Computed values

Formula	Case	Method	Remark	Result
hydroxylated (1̄11) facet of m-HfO₂ bearing 2.3 terminal and 2.3 bridging OH groups plus 2.3 adsorbed H₂O per nm²	surface O atom (bonded to 3 Hf, and to Hf of the adsorbate; 1.5 Å below the adsorbate-free surface's top heavy atom) beside reacted Hf(NMe2)4 (split into C6H19HfN3 (with H from the slab, on Hf and O) and C2H7N (with H from the slab, with no bond to the surface)), surface coverage 0.76 nm⁻²	r2SCAN ΔSCF on r2SCAN+rVV10 geometries	its lab check passed, but had no case like this; other products may be lower	O 1s binding energy (referenced to the vacuum level of the adsorbate-free surface, calibrated to one measured line) 534.74 eV; O 1s core-level shift with respect to the substrate line 0.01 eV; O 1s CLS in the initial-state approximation, relative to the substrate peak 0.09 eV; O 1s XPS shift due to final-state effects, measured from the substrate's own peak -0.08 eV
α-cristobalite SiO₂(101) slab with single (Q3) silanols at a coverage of 4.9 nm⁻²	O atom (in C4FeO4; bonded to C; O-C 1.14 Å; one of 2 alike) of the adsorbed product of the step Fe(CO)5 → Fe(CO)4* + CO, surface coverage 0.61 nm⁻²	HSE06 ΔSCF on r2SCAN+rVV10 geometries	its lab check passed, but had no case like this; the product may have lower forms; less sure, as electrons probably drifted into a level that the hole pulls down	O 1s binding energy (referenced to the vacuum level of the adsorbate-free surface, calibrated to one measured line) 539.26 eV; O 1s core-level shift with respect to the substrate line 1.31 eV